Calculated properties

* α-cristobalite SiO2(101) slab bearing 4.9 NH2 per square nanometer of surface, band of the Si-N stretch of NH bonded to Hf and Si (one mode per cell) at the reacting site after the step N-H* + Hf(NEtMe)4 → N-Hf(NEtMe)3* + HNEtMe, supercell cross-section 1.6 nm²: rev-vdW-DF2 (remark: not checked against measurements; one of several forms of this termination; the product may have lower forms) integrated IR absorption intensity per cell, polarised along the surface normal 160 km/mol
* Si(100)-(2×1):H,NH2 (one of each per dimer, NH2 at the same end of every dimer in a row), band of the symmetric Mo-O stretch of O bonded to Mo (one mode per cell) at the reacting site after the step N-H* + MoO2Cl2 → N-MoO2Cl* + HCl, supercell cross-section 1.2 nm²: r2SCAN+rVV10 (remark: not checked against measurements; the product may have lower forms) integrated IR absorption intensity per cell, polarised along the surface normal 0.7 km/mol
* β-Si3N4(0001) surface terminated with 6.0 NH2 and 6.0 NH per nm², band of the wag of NH2 bonded to Hf and Si (mixed with the twist of NH2 bonded to Hf and Si; the higher in wavenumber of 2 such; one mode per cell) at the reacting site before the step N-H* + N-Hf(NH2)3* → (N)2Hf(NH2)2* + NH3 (earlier: HfCl4 binds at N-H and loses Cl as HCl, then NH3 replaces the grafted group's Cl with NH2, releasing HCl (three times)), supercell cross-section 1.5 nm²: GGA-PBEsol (remark: not checked against measurements) integrated IR absorption intensity per cell, polarised along the surface normal 23 km/mol
* hydroxylated α-Al2O3(0001) (15.3 bridging OH/nm²), band of the O-H stretch of hydrogen-bonded OH bonded to two Al (one mode per cell) at the reacting site after the step O-H* + RuCp2 → O-Ru(C5H5)* + CpH, supercell cross-section 1.4 nm²: GGA-PBEsol (remark: not checked against measurements; the product may have lower forms) integrated IR absorption intensity per cell, polarised along the surface normal 0.5 km/mol
* hydroxylated (-111) surface of monoclinic HfO2 with 2.3 terminal OH/nm² and 2.3 bridging OH/nm², band of the O-H stretch of hydrogen-bonded OH bonded to two Hf (the lower in wavenumber of 2 such; one mode per cell) at the reacting site after the step O-H* + SiCl4 → O-SiCl3* + HCl, supercell cross-section 1.3 nm²: GGA-PBEsol (remark: not checked against measurements; the product may have lower forms) integrated IR absorption intensity per cell, polarised along the surface normal 25 km/mol
* amorphous InGaZnO4 with 6.9 OH per nm², band of the bend of OH bonded to Ga and In (the lower in wavenumber of 2 such; one mode per cell) at the reacting site before the step O-H* + O-MoO2Cl* → (O)2MoO2* + HCl (earlier: MoO2Cl2 binds at O-H and loses Cl as HCl), 1.2 nm² cell: rev-vdW-DF2 (remark: not checked against measurements; one small patch, and a learned potential made the glass) integrated IR absorption intensity per cell, polarised along the surface normal 1.9 km/mol